Simulation summary

L12 Pt3Zn, (111) facet, film thickness 4.5 Å
functional: GGA-PBEsol
surface energy: 1.8 J/m²

Cd2ZnS2Se [Imm2], (010) facet, film thickness 12.1 Å
functional: GGA-PBEsol
surface energy: 0.4 J/m²

GaSc2N3 [P-3m1], (10-10) facet, film thickness 8.2 Å
functional: PW91
remark: doubtful: it includes the strain energy of another functional's geometry
surface energy: 2.6 J/m²

Ni, (001) facet, film thickness 6.9 Å
functional: GGA-PBE
remark: doubtful: it includes the strain energy of another functional's geometry
surface energy: 2.2 J/m²
experimental value: Ni (Fm-3m): mean surface energy = 2.28 J/m² (crystal-vapor)